Simulation summary

* gaseous ScCl3(py), name: trichloro(pyridine)scandium: ωB97X-D3(BJ) Hirshfeld charge of the scandium atom 0.47 e, Hirshfeld charge per Cl atom -0.27 e, Hirshfeld partial charge on the C5H5N ligand 0.35 e